Calculated properties

Calculations on a Hg_Al center in tetragonal Al2BeSiN4 [I-42m, no. 121] (1 out of 16) with DFT-HSE06 yield a calculated widest gap near the Fermi level of 3.311 eV, a net spin moment of the cell of 1 μB and a largest spin moment on one atom of 0.127 μB. With PBEsol+DMFT, we obtain for the (0 0 1) surface of linzhiite (FeSi2) (slab thickness = 5.1 Å) a largest lasting moment of a d shell in the paramagnet of 0.096 μB, a largest instantaneous moment of a d shell of 1.607 μB and a mass enhancement of the quasiparticles of 1.123. Calculations on tetragonal Sn8Co4Rh4SrBa3 [I4mm, no. 107] with DFT-HSE06 yield a density of states within about 0.4 eV of the Fermi level of 0.544 states/eV per atom and an energy of mixing from BaRhCoSn2 and SrRhCoSn2 in the P4/nmm structure of 1.255 meV/atom. With vdW-DF2, we obtain for Hf3Fe [Cmcm] a density of states within about 0.4 eV of the Fermi level of 1.179 states/eV per atom. With DFT-HSE06, we obtain for Sr4Zn3SF13 [P1] (far pair) a shortest distance between the two S atoms of 4.014 Å. With SevenNet-l3i5 (machine-learned potential), we obtain for a C_B center (6-fold site) in hexagonal Ir3ZrB4 [P6_3/m, no. 176] (1 out of 16) a substitution energy of 1.7 eV. With rVV10, we obtain for a V_Te^{0} center (site 6 of 6) in triclinic InBiSb2Te6 [P1, no. 1] (periodic cell with 30 atoms) a density of states within about 0.4 eV of the Fermi level of 0.312 states/eV per atom. Calculations on monoclinic PtBrCl2 [C2/c, no. 15] with DFT-r2SCAN yield a volume of 25 Å³ per atom. With DFT-HSE06, we obtain for the (311) surface of CaF2 [Fm-3m] (6.5 Å film) a calculated band gap of 8.1 eV. Experimentally, bulk CaF2 (Fm-3m) has a band gap of 12.6 eV. Calculations on monoclinic Al8Cu2AgNi3 [Pm, no. 6] with DFT (LDA) (remark: doubtful: it includes the strain energy of another functional's geometry) yield a formation energy of -0.2 eV per atom. Calculations on the (1 1 0) surface of tetragonal Mo3TaTi2 [P4mm, no. 99] (slab thickness = 6.7 Å) with DFT-PBEsol yield a work function of 4.7 eV. Calculations on a V_Li^{0} center in orthorhombic NbSc2LiN4 [Fmm2, no. 42] (32-atom simulation cell, with respect to the elemental phases) with PET-OMat-S (machine-learned potential) yield a formation energy of 3.3 eV. With HSE12s, we obtain for the (1 1 0) surface of tetragonal SnAuPd [I4mm, no. 107] (slab thickness = 15.0 Å) a density of states within about 0.2 eV of the Fermi level of 0.269 states/eV per atom. With OFR2, we obtain for an Y_Sn^{0} center (12-fold site) in tetragonal Sn3Y2Sb [I4_1/amd, no. 141] (24-atom simulation cell, with respect to the elemental phases) (remark: doubtful: it includes the strain energy of another functional's geometry) a formation energy of 1.1 eV. Calculations on a neutral Ti-on-Zr antisite in HfZr4TiSi4 [P4/m] (30-atom cell) with DFT-r2SCAN yield a mean outward shift of the defect site's first shell of neighbours of -0.049 Å and a largest shift of a host atom of 0.067 Å. Calculations on orthorhombic NiPt6Co5 [Immm, no. 71] with DFT-PBEsol yield a density of states within about 0.4 eV of the Fermi level of 1.199 states/eV per atom, a spin polarisation near the Fermi level of -49.92 % and a largest spin moment on one atom of 1.878 μB. With SevenNet-0 (machine-learned potential), we obtain for tetragonal SnAl2Te [I-42d, no. 122] a shear modulus (Hill average) of 11.83 GPa, a Young's modulus (Hill average) of 32.33 GPa, an elastic constant C11 of 53.02 GPa, an elastic constant C12 of 33.43 GPa, an elastic constant C13 of 34.36 GPa and an elastic constant C33 of 52.71 GPa. With vdW-DF-cx, we obtain for a Ca_Ba center (site 1 of 2) in orthorhombic LaBa3Te4 [Cmmm, no. 65] (1 out of 12) (remark: doubtful: it includes the strain energy of another functional's geometry) a substitution energy of 0.8 eV. With r²SCAN+rVV10, we obtain for the (0 1 0) surface of monoclinic Ta2FeO6 [C2/m, no. 12] (slab thickness = 5.6 Å) a calculated band gap of 0.7 eV. With DFT-HSE06, we obtain for orthorhombic Ga4SrO7 [Pmn2_1, no. 31] a calculated widest gap near the Fermi level of 4.498 eV and a calculated gap between filled and empty levels of 4.498 eV. Calculations on the (11-20) surface of hexagonal CuBaSi [P-6m2, no. 187] (slab thickness = 12.3 Å) with DFT-r2SCAN yield a work function of 2.9 eV. With TM, we obtain for a Sb_Ta center in trigonal Sn3TaS7Se [P3m1, no. 156] (1 out of 4) (remark: doubtful: it includes the strain energy of another functional's geometry) a substitution energy of 1.5 eV. Calculations on Se substituting for Sb (site 2 of 8) in Ga5Al3Sb8 [Cm] (1 in 24) with DFT (LDA) (remark: doubtful: it includes the strain energy of another functional's geometry) yield a substitution energy of -0.1 eV. Calculations on a sheet of NbAsSe5 with DFT-PBEsol (remark: doubtful: the k-mesh, or the interpolation on it, may be too coarse) yield a work function of 4.8 eV.